Simulation summary

## dibarium titanate (I4/mmm)
r2SCAN results
Ba 5p electron count per atom (filled states): 5.9
occupied Ba 5p band centre relative to the VBM: -10.64 eV
Ti 3d electron count per atom (filled states): 2.0
occupied Ti 3d band centre relative to the VBM: -2.82 eV
O 2p electron count per atom (filled states): 5.2
occupied O 2p band centre relative to the VBM: -1.75 eV

## NaMgPSO3·9H2O (P21)
r2SCAN+rVV10 results
H 1s electron count per atom (filled states): 0.4
occupied H 1s band centre relative to the VBM: -7.29 eV
P 3p electron count per atom (filled states): 1.2
occupied P 3p band centre relative to the VBM: -4.64 eV
O 2p electron count per atom (filled states): 5.1
occupied O 2p band centre relative to the VBM: -3.93 eV

## TiSnNbO6 (P-31c)
r2SCAN+U results
Nb 4d electron count per atom (filled states): 2.6
mean energy of the filled niobium 4d states measured from the Fermi level: -6.44 eV
O 2p electron count per atom (filled states): 4.9
mean energy of the filled oxygen 2p states measured from the Fermi level: -5.53 eV

## Rb3Ba2RhO6 (C2/m)
r2SCAN results
Rb 4p electron count per atom (filled states): 5.9
occupied Rb 4p band centre relative to the VBM: -11.46 eV
Ba 5p electron count per atom (filled states): 5.8
occupied Ba 5p band centre relative to the VBM: -11.75 eV
Rh 4d electron count per atom (filled states): 6.8
occupied Rh 4d band centre relative to the VBM: -3.96 eV

## Pr5Ge3C (P6_3/mcm)
r2SCAN results
Pr 5d electron count per atom (filled states): 2.0
Ge 4s electron count per atom (filled states): 1.4
mean energy of the filled germanium 4s states measured from the Fermi level: -7.59 eV
Ge 4p electron count per atom (filled states): 3.1
mean energy of the filled germanium 4p states measured from the Fermi level: -1.34 eV
C 2p electron count per atom (filled states): 3.1

## NbVO5 (Pnma)
r2SCAN results
Nb 4d electron count per atom (filled states): 2.4
occupied Nb 4d band centre relative to the VBM: -3.72 eV
V 3d electron count per atom (filled states): 2.9
occupied V 3d band centre relative to the VBM: -3.27 eV
O 2p electron count per atom (filled states): 4.8
occupied O 2p band centre relative to the VBM: -2.29 eV

## Ra(OH)2·3H2O (Pnma)
r2SCAN+rVV10 results
O 2p electron count per atom (filled states): 5.1
occupied O 2p band centre relative to the VBM: -2.53 eV
H 1s electron count per atom (filled states): 0.4
occupied H 1s band centre relative to the VBM: -5.79 eV

## ScGaGe (Cmcm)
r2SCAN results
Ge 4s electron count per atom (filled states): 1.4
mean energy of the filled germanium 4s states measured from the Fermi level: -8.43 eV
Ge 4p electron count per atom (filled states): 2.9
mean energy of the filled germanium 4p states measured from the Fermi level: -2.93 eV

## FrPb2Cl5 (I4/mcm)
r2SCAN+rVV10 results
Pb 6s electron count per atom (filled states): 2.0
occupied Pb 6s band centre relative to the VBM: -5.71 eV
Pb 6p electron count per atom (filled states): 1.3
Cl 3p electron count per atom (filled states): 5.5
occupied Cl 3p band centre relative to the VBM: -1.40 eV

## ScNpO3 (Pnma)
r2SCAN+U results
Sc 3d electron count per atom (filled states): 1.2
occupied Sc 3d band centre relative to the VBM: -4.72 eV
Np 6d electron count per atom (filled states): 1.2
occupied Np 6d band centre relative to the VBM: -4.76 eV
Np 5f electron count per atom (filled states): 4.2
occupied Np 5f band centre relative to the VBM: -0.26 eV

## MnFe2I8 (C2/m)
r2SCAN+U+rVV10 results
Mn 3d electron count per atom (filled states): 5.3
occupied Mn 3d band centre relative to the VBM: -3.86 eV
Fe 3d electron count per atom (filled states): 6.1
occupied Fe 3d band centre relative to the VBM: -5.49 eV
I 5p electron count per atom (filled states): 5.4
occupied I 5p band centre relative to the VBM: -1.63 eV

## HfZrCo2Zn (Imm2)
r2SCAN results
Hf 5d electron count per atom (filled states): 3.2
mean energy of the filled hafnium 5d states measured from the Fermi level: -2.31 eV
Zr 4d electron count per atom (filled states): 3.3
mean energy of the filled zirconium 4d states measured from the Fermi level: -2.29 eV
Co 3d electron count per atom (filled states): 7.9
mean energy of the filled cobalt 3d states measured from the Fermi level: -2.18 eV

## RbMgAsO4·6H2O (Pmn21)
r2SCAN+rVV10 results
Rb 4p electron count per atom (filled states): 6.0
occupied Rb 4p band centre relative to the VBM: -8.34 eV
H 1s electron count per atom (filled states): 0.4
occupied H 1s band centre relative to the VBM: -6.28 eV
As 4s electron count per atom (filled states): 0.5
occupied As 4s band centre relative to the VBM: -7.65 eV

## La2CuAg (Pmn2_1)
r2SCAN results
Ag 4d electron count per atom (filled states): 9.7
mean energy of the filled silver 4d states measured from the Fermi level: -5.50 eV

## C3H8NO5P (P21/c)
r2SCAN+rVV10 results
O 2p electron count per atom (filled states): 4.9
occupied O 2p band centre relative to the VBM: -2.58 eV
N 2p electron count per atom (filled states): 3.7
occupied N 2p band centre relative to the VBM: -6.53 eV

## PtZnAl2 (Cmcm)
r2SCAN results
Pt 5d electron count per atom (filled states): 9.1
mean energy of the filled platinum 5d states measured from the Fermi level: -4.47 eV
Zn 3d electron count per atom (filled states): 10
mean energy of the filled zinc 3d states measured from the Fermi level: -7.70 eV
Al 3p electron count per atom (filled states): 2.4
mean energy of the filled aluminum 3p states measured from the Fermi level: -4.17 eV